Simulation summary

compound, system, functional, remark, result
interstitial hydrogen near the GeO2/Ge(001) heterointerface, "d = 5.0 Å from interface 1 into a-GeO2, bonding: 1 O (q = +1), 1 O (q = -1)", DFT-HSE06, "one site in one model; includes a wider rearrangement of the stack; the H stays a proton, with its electrons on the stack's own atoms; not converged with the cell's size; its depth differs with its charge; this method missed its lab check", "energy of the +1/-1 charge transition level above the valence-band maximum of germanium 0.41 eV; (+1/-1) charge transition level below the CBM of Ge 0.26 eV; ε(+1/-1) − E_VBM, a-GeO2 3.81 eV; depth of the (+1/-1) defect level below the conduction band edge of amorphous GeO2 1.37 eV"
interstitial hydrogen near the Al2O3/Ge(001) heterointerface, "lower Ge(001)/Al2O3 interface 2, 6.8 Å into the Ge, charge +1 bonded to 2 Ge, charge -1 bonded to 1 Ge", HISS, one site in one model; the same calculation in HSE06 missed its lab check, energy of the +1/-1 charge transition level above the valence-band maximum of germanium 0.58 eV